rev-vdW-DF2 gives *NH₃ → *NH₂ + *H on CO*-precovered Mo(110), 12.5 CO* nm⁻² (lateral cell area: 1.12 nm²) (remark: this method missed its lab check on clean surfaces' barriers; any barrier to entering the layer is left out) an energy of the transition state relative to the gas-phase reactant of 0.12 eV.
RPBE gives Nb on Co's site in fluorite-type CoSi2 (Fm-3m) (remark: not checked against measurements) a relaxation volume of 13.2 Å³, a slope of the formation energy with tensile biaxial strain in the (001) plane (minimum over orientations) of -340 meV/%, a slope of the formation energy with tensile biaxial strain in the (001) plane (maximum over orientations) of 12 meV/%, a slope of the formation energy with tensile strain under uniaxial stress along [100] (minimum over orientations) of -104 meV/% and a slope of the formation energy with tensile strain under uniaxial stress along [100] (maximum over orientations) of 112 meV/%.
RPBE on r2SCAN geometries gives Ga diffusion via vacancies in TiAl₃ (No. 139) (Al sublattice, paired with V_Al, rich limits at the elemental references or the onset of spontaneous vacancy formation, other compounds not considered) (remark: the same calculation in r2SCAN missed its lab check; an upper bound; diffusion in real samples may be far faster) an activation energy of diffusion with equilibrium vacancies (Ti-rich) of 2.60 eV and an activation energy of diffusion with equilibrium vacancies (Al-rich) of 3.12 eV.
r2SCAN+rVV10 gives a surface Cu atom (bonded to 9 Cu, and to O of the adsorbate; 0.1 Å above the adsorbate-free surface's top heavy atom) beside intact adsorbed acetylacetone (enol) on pristine copper (111) substrate (adsorption density 1.14 nm⁻²) a shortest bond length Cu-Cu of 2.53 Å, a longest bond length Cu-Cu of 2.56 Å and a bond length Cu-O (to the adsorbate) of 2.27 Å.
PBE0-D3(BJ)//ωB97X-D3(BJ) gives the gas-phase dissociative electron attachment e⁻ + BF3(SMe2) → BF3⁻ + Me2S (remark: not checked against measurements) a thermochemical threshold energy at 0 K of 0.91 eV.
PBEsol on rescaled r2SCAN geometries predicts that a substrate-free layer, 0.68 nm thick, parallel to the (110) plane of WSi₂ (No. 139) ([1-10] transport, 3 ML slab, 300 K) (remark: not checked against measurements) has a ballistic conductance per width (Fermi level shifted by -0.2 eV) of 8.40 G₀/nm, a ballistic conductance per width (Fermi level shifted by -0.1 eV) of 8.17 G₀/nm, a ballistic conductance per width (Fermi level shifted by +0.1 eV) of 5.17 G₀/nm and a ballistic conductance per width (Fermi level shifted by +0.2 eV) of 4.33 G₀/nm.
DD-RSH-CAM predicts that Ti at the Ga position in zinc-blende GaAs has a distance from the Ti atom to its nearest neighbour, As (charge +1) of 2.45 Å, a displacement of the Ti atom from the lattice site (charge +1) of 0.11 Å, a distance from the Ti atom to its nearest neighbour, As (charge 0) of 2.50 Å, a displacement of the Ti atom from the lattice site (charge 0) of 0.11 Å, a distance from the Ti atom to its nearest neighbour, As (charge -1) of 2.51 Å and a displacement of the Ti atom from the lattice site (charge -1) of 0.04 Å.
ωB97M-V//ωB97X-D3(BJ) predicts that the gas-phase ligand-exchange reaction AlH(CH₃)₂ + BCl₃ → AlH(CH₃)Cl + BCl₂CH₃ has a Eckart tunneling factor at the highest transition state (100 °C) of 1, a Eckart tunneling factor at the highest transition state (200 °C) of 1, a Eckart tunneling factor at the highest transition state (300 °C) of 1 and a Eckart tunneling factor at the highest transition state (400 °C) of 1.
HSE06 on r2SCAN geometries gives an O atom (bonded to 2 Ga and 1 Zn at 1.82 to 2.01 Å) (the lower in coupling of 2 such) in a-InGaZnO₄ (low density, 4.75 g/cc) (pristine, quenched model 2) (remark: such values missed their lab check; a learned potential made the glass) a quadrupole coupling C_Q of ¹⁷O of 4.33 MHz.
r²SCAN gives the Σ3 (110) twist grain boundary in rock-salt HfN a radius of the largest interstitial hole, to the nearest nucleus of 2.52 Å.
rev-vdW-DF2 predicts that CHC adsorbed on the (110) facet of Mo₃Si with Si as the terminating layer has a net Bader charge on the adsorbate of -1.98 e, a work function change on adsorption (one adsorbate per 1.35 nm²) of 0.01 eV and a highest harmonic wavenumber of the adsorbate of 2843 cm-1.
LC-ωPBE-D3(BJ)/SMD//B3LYP-D4 with no outer waters and a literature proton hydration energy gives the acid dissociation equilibrium [Ru(NH₃)₂(H₂O)₄]³⁺ ⇌ [Ru(NH₃)₂(OH)(H₂O)₃]²⁺ + H⁺ in water (remark: the same calculation in ωB97M-V/SMD missed its lab check; the method's mean absolute error on like measurements is 4.1 log units) a pKa at 25 °C of -2.3.
r²SCAN gives the Ca-N pair (Ca_{Hf}–N_{O}) in monoclinic HfO₂ (charge +2, at a 3-fold site of O, C1 symmetry, local vibrational mode: the 2nd highest of 2, an asymmetric O-N-O stretch) (remark: its lab check passed, but had no case like this) a harmonic wavenumber of 889 cm-1, a harmonic wavenumber (¹⁵N in place of ¹⁴N at the defect's N) of 874 cm-1 and a harmonic wavenumber (¹⁸O in place of ¹⁶O at an O 1.38 Å from the defect's N) of 876 cm-1.
r2SCAN+rVV10//rev-vdW-DF2 predicts that an adlayer of CHC on Ir(111) (1.03 nm² cell) has a mean formation energy per adsorbate (1.0 per nm², against CH4(g) and H2(g)) of 2.61 eV, a mean formation energy per adsorbate (1.9 per nm², against CH4(g) and H2(g)) of 2.70 eV, a mean formation energy per adsorbate (2.9 per nm², against CH4(g) and H2(g)) of 2.76 eV and a mean formation energy per adsorbate (3.9 per nm², against CH4(g) and H2(g)) of 2.82 eV.
PBEsol on HSE06 geometries predicts that the Al vacancy in sapphire (Al₂O₃) (charge -2, spin 1/2, about C1 symmetry, nucleus: Al with 6 O at 1.83 to 1.95 Å, 1.87 Å from the atom with the most spin) has a quadrupole coupling eQVzz/h of ²⁷Al of -1.81 MHz and a net spin on the atom (in its Voronoi cell) of -0.004 electrons.
r2SCAN+rVV10 gives a single Rh adatom on graphene a distance to the nearest C atom (at its lowest site) of 2.28 Å, a height above the clean surface's outermost atom (at its lowest site) of 1.79 Å, a Bader charge (at its lowest site) of 0.33 e and a magnitude of its Hirshfeld spin moment (at its lowest site) of 0.89 μB.
r2SCAN+rVV10//rev-vdW-DF2 gives the reaction CH3NH2* → CH3NH* + H* on Si-terminated NiSi2(111) (remark: the same calculation in rev-vdW-DF2 missed its lab check) an activation barrier from the adsorbed reactant of 1.05 eV and an energy of the transition state relative to the gas-phase reactant of -0.21 eV.
ωB97M-V//r2SCAN+rVV10 gives the reaction N-H* + benzaldehyde → N-(benzaldehyde·H)* on a-Si₃N₄ slab terminated by NH₂ (4.3 nm⁻²) and NH (4.3 nm⁻²) (slab cell with a surface area of 1.16 nm²) (remark: not checked against measurements; its edge-sharing tetrahedra may be unusually reactive; one patch of a glass that a learned potential made; the slab has a lower form) a reaction energy (from the separated reactants to the adsorbed products) of -1.11 eV.
LDA on r2SCAN geometries gives the (111) CTB in BN (No. 216) (rotational twin, n-type, carrier concentration 2×10^20 cm^-3) (remark: not checked against measurements) a fault energy of 91.0 mJ/m².
HSE06 predicts that interstitial H next to interstitial N in wurtzite GaN (P63mc) (in its lowest form at each charge) (remark: not checked against measurements) has a transition level above the valence band top at a hydrostatic volume change of -1.5% (+1/0) of 1.697 eV, a transition level above the valence band top at a hydrostatic volume change of +1.5% (+1/0) of 1.717 eV, a transition level above the valence band top at -2% biaxial strain in the (001) plane (+1/0) of 1.591 eV, a transition level above the valence band top at +2% biaxial strain in the (001) plane (+1/0) of 1.574 eV, a transition level above the valence band top at -1% strain under uniaxial stress along [100] in the most favourable orientation (+1/0) of 1.654 eV and a transition level above the valence band top at +1% strain under uniaxial stress along [100] in the most favourable orientation (+1/0) of 1.676 eV.
r2SCAN+rVV10//rev-vdW-DF2 gives solid Zr(C5H5)2(Me)Cl (molecular crystal, sp. gr. P21/c, Z_prim = 4, one ordered configuration of the disordered crystal) (remark: the same calculation in rev-vdW-DF2 missed its lab check on differences between like compounds) a static sublimation energy (no vibrations) of 107.5 kJ/mol and a sublimation enthalpy at 298 K (estimated as the static energy minus 2RT) of 102.5 kJ/mol.
HSE06 predicts that a Mo interstitial in ordered Ge₀.₂₅Si₀.₇₅ (No. 115) (ordered alloy) (remark: a lower state may be missing; less sure for a partly filled d or f shell; this method missed its lab check) has a transition level above valence band (+1/0) of 0.31 eV and a transition level below conduction band (+1/0) of 0.62 eV.
transition-state theory on HSE06//r2SCAN+rVV10 gives isolated Au_ad on H:Si(100)-(2×1) (one Si–H bond per dimer atom) (remark: the same calculation in r2SCAN+rVV10 missed its lab check on barriers; it has partly or wholly broken a bond of the surface; the prefactor is assumed, and may be tenfold off) a rate per path of hopping in the second easiest direction (25 °C) of 1.7e-08 s⁻¹, a rate per path of hopping in the second easiest direction (100 °C) of 0.00029 s⁻¹, a rate per path of hopping in the second easiest direction (250 °C) of 21 s⁻¹ and a rate per path of hopping in the second easiest direction (400 °C) of 11000 s⁻¹.
rev-vdW-DF2//r2SCAN+rVV10 predicts that the reaction HCl(g) → Cl(surface) + 1/2 H2(g) on Cl-adsorbed monolayer MoS₂ at a coverage of 2.9 Cl nm⁻² (A = 1.40 nm² per surface cell) (remark: not checked against measurements; a rebuilt layer, which a real surface needn't reach; this coverage is unstable against its neighbours, or a lower structure was missed) has a mean reaction energy (from zero up to this coverage) of 1.40 eV.